Computed values

- amorphous InGaZnO4 (a-InGaZnO4), In atom (bonded to 5 O; 3.55 Å from the defect) at an O vacancy (charge 0; the missing O was bonded to 2 In and 1 Ga; nearest metals Ga at 1.7 Å, In at 1.9 Å, In at 2.7 Å, In at 3.5 Å and In at 3.6 Å): DFT-r2SCAN (remark: such values missed their lab check, which had only other elements; a learned potential made the glass) ¹¹⁵In C_Q 136 MHz, quadrupole asymmetry parameter η 0.42
- amorphous SiO2 with 4.1 OH per nm², (1-ethyl-1,4-cyclohexadiene)(ethylbenzene)ruthenium adsorbed, 1.45 nm² cell, gas at 10 Pa: transition-state theory on ωB97M-V//r²SCAN+rVV10 (remark: not checked against measurements; one patch of a glass that a learned potential made; the reference surface relaxed to a lower form; the slab has a lower form) log10 of the equilibrium fractional coverage of the molecular (non-dissociated) precursor state at 250 °C, ignoring its reactions -2.8